At the PBEsol ΔSCF on r²SCAN+rVV10 geometries level, a Cl atom (bonded to Sn; accepting an H bond from O; one of 2 alike) of intact adsorbed SnCl2 on α-cristobalite SiO2(101) with 4.9 single silanols per nm² (coverage 0.61 per nm²) (remark: its lab check passed, but had no case like this) shows a Cl 2p3/2 binding energy (referenced to the vacuum level of the adsorbate-free surface, calibrated to one measured line) of 204.40 eV.
According to r²SCAN ΔSCF on r²SCAN+rVV10 geometries, a Cl atom (in Cl2Hf; bonded to Hf, and to Hf of the surface) of the adsorbed product of the step O-H* + O-HfCl3* → (O)2HfCl2* + HCl (earlier: HfCl4 binds at O-H and loses Cl as HCl) on a-HfO₂ (6.7 OH/nm²) (surface concentration Γ = 0.84 nm⁻²) (remark: its lab check passed, but had no case like this; one small patch, and a learned potential made the glass; the product may have lower forms) has a Cl 2p3/2 binding energy (referenced to the vacuum level of the adsorbate-free surface, calibrated to one measured line) of 203.15 eV.
According to PBEsol ΔSCF on r²SCAN+rVV10 geometries, a Cl atom (bonded to Si, and to Zr of the surface; Cl-Si 2.15 Å, Cl-surface Zr 2.81 Å) of intact adsorbed SiHCl3 on bare monoclinic-phase ZrO₂ (-111) substrate (surface concentration Γ = 0.75 nm⁻²) (remark: its lab check passed, but had no case like this; at best metastable, as a reacted form is lower) has a Cl 2p3/2 binding energy (referenced to the vacuum level of the adsorbate-free surface, calibrated to one measured line) of 204.94 eV.
According to HSE06 ΔSCF on r²SCAN+rVV10 geometries, a Cl atom (in Cl3Ti; bonded to Ti; one of 2 alike) of reacted TiCl4 (split into Cl3Ti (on F, O and Zn) and Cl (on Zn)) on fluorinated wurtzite ZnO(10-10) with 11.9 F per nm² (surface concentration Γ = 0.75 nm⁻²) (remark: its lab check passed, but had no case like this; the surface is metastable, as it has a lower form; other products may be lower) has a Cl 2p3/2 binding energy (referenced to the vacuum level of the adsorbate-free surface, calibrated to one measured line) of 205.61 eV.
According to r²SCAN ΔSCF on r²SCAN+rVV10 geometries, a Cl atom (bonded to Mo, and to Ti of the surface; one of 3 alike) of intact adsorbed MoOCl4 on bare TiN(100) (coverage 0.86 per nm²) (remark: its lab check passed, but had no case like this; partly dissociated, with a bond stretched by over 18%; may be in another magnetic state; may include a change of magnetic state) has a BE(Cl 2p3/2) relative to the Fermi edge with single-line experimental calibration of 198.29 eV.
At the r²SCAN ΔSCF on r²SCAN+rVV10 geometries level, a Cl atom (bonded to Hf; one of 4 alike) of intact adsorbed HfCl4 on Ge(100)-(2×1), with one OH and one H on each dimer, and every OH on the same side of the row (coverage 0.78 per nm²) (remark: its lab check passed, but had no case like this; at best metastable, as a reacted form is lower) shows a Cl 2p3/2 binding energy (referenced to the vacuum level of the adsorbate-free surface, calibrated to one measured line) of 203.03 eV.
According to r²SCAN ΔSCF on r²SCAN+rVV10 geometries, a Cl atom (in Cl3HOW; bonded to W; one of 3 alike) of the adsorbed product of the step O-WCl4* + H2O → O-WCl3(OH)* + HCl (earlier: WCl5 binds at O-H and loses Cl as HCl) on α-Al₂O₃ (0001) (hydroxylated, bridging OH: 15.3 nm⁻²) (surface concentration Γ = 0.73 nm⁻²) (remark: its lab check passed, but had no case like this; the product may have lower forms) has a Cl 2p3/2 binding energy (referenced to the vacuum level of the adsorbate-free surface, calibrated to one measured line) of 202.14 eV.
At the PBEsol ΔSCF on r²SCAN+rVV10 geometries level, a Cl atom (bonded to Si; one of 2 alike) of intact adsorbed SiCl2 on Si(100)-(2×1), with one OH and one H on each dimer, and every OH on the same side of the row (coverage 0.85 per nm²) (remark: its lab check passed, but had no case like this; the surface is metastable, as it has a lower form; at best metastable, as a reacted form is lower) shows a Cl 2p3/2 binding energy (referenced to the vacuum level of the adsorbate-free surface, calibrated to one measured line) of 203.26 eV.